Calculated properties

[r2SCAN] In₂Sc₆O in Fm3̄m, dilute Nb solute (remark: it replaces In): E_sol at the solubility limit = 0.47 eV, solute-induced volume change = 1.1 Å³ per solute atom, magnetic moment m of the solute = -0.4 Bohr magnetons
[HSE06] (100)-oriented Cr₂NiCuO₈ surface in C2/m, outermost layer O, subsurface O and Cr, from the bulk band edges: IP = 8.80 eV